First-principles data

[r²SCAN+rVV10] Fm-3m Al(111) on P4132 Mo3Al2C(100), fit 3: W_sep = 3.43 J/m², shortest interatomic distance across the interface = 1.97 Å, work function difference (film minus the substrate) = -0.231 eV